Simulation summary

HfWNi4, (100) film, about 8 Å thick ({001} on the underlying tetragonal axes), with Fe for the outermost Ni
functional: DFT-LDA
work function Φ: 4.1 eV

orthorhombic ScCoSn intermetallic (Fmmm), (110) face, 4.6-Å-thick slab
functional: DFT (PBE)
work function Φ: 3.7 eV

Ag (silver), (0001)-cut slab, ~7 Å thick, outermost Ag replaced by Ni
functional: RPBE
work function Φ: 4.6 eV

rhombohedral LiSbTe2 (R-3m), (11-20) face, 6.4-Å-thick slab
functional: hybrid DFT (HSE06)
remark: doubtful: the step to a band edge, which was taken from another method's bands, may not hold here
work function Φ: 4.5 eV

cubic RuCoZnGe (ruthenium cobalt zinc germanide) (F-43m), (110) face, 4.1-Å-thick slab
functional: DFT (PBE)
work function Φ: 4.4 eV

PdAu3 intermetallic, (111)-cut slab, slab thickness of about 9 Å
functional: DFT-LDA
work function Φ: 5.7 eV

TiN (titanium nitride), (110) face, 4.5-Å-thick slab
functional: DFT (PBEsol)
work function Φ: 3.3 eV
measured: TiN (Fm-3m): work function 4.7 eV

fluorite-type CoSi2 (Fm-3m), (110) surface, 9.4 Å film
functional: DFT (r2SCAN)
work function Φ: 5.0 eV
measured: CoSi2 (Fm-3m): work function 4.4 eV